Task: estimate the HSE result for SrPbO2 [Fdd2].
Answer: calculated least direct gap 2.35 eV

Task: estimate the r2SCAN+U+rVV10 result for the gadolinium manganese iron oxide Gd₂MnFeO₆ [P2₁/c, No. 14] (remark: the magnetic order is undecided).
Answer: largest atomic moment 6.86 μB, magnetisation 0.00 T and lead of parallel spins over the best other order -48 meV per magnetic atom

Q: What does r²SCAN give for Gd3Co11B4 [P6/mmm]?
A: The formation energy is -0.3 eV/atom.

Q: What does r²SCAN give for the radium gallium telluride Ra₄GaTe₅ [C2/m, No. 12]?
A: The net magnetic moment is 0.0 μB/atom.